First-principles data

compound & space group & theory & ΔH$_{f}$ [eV atom⁻¹] \\
\hline
Nb2Co7 & C2/m & DFT (PBEsol) & -0.1 \\